| Formula | System | Functional | Remark | Energy relative to the bulk rutile (P42/mnm) phase and free HF and H2O at 0 K [meV per cation] |
|---|---|---|---|---|
| a free-standing (101) film of 6 cation layers cut from rutile (P42/mnm) TiO2 | 2×1 cell, with 1 × (O replaced by 2 F) on each face per 50 Å² cell | r2SCAN+rVV10 | not checked against measurements; these methods wrongly put other TiO2 phases below rutile | 198.0 |